r²SCAN gives MnO (manganese(II) oxide) (Pmn2_1) a net moment of 0.00 μB/atom.